First-principles data

HfNbB4 (Immm) by DFT-r2SCAN → calculated bandgap 0.00 eV
NaCaGaAs2 (Cmc2_1) by DFT-HSE06 → calculated bandgap 0.86 eV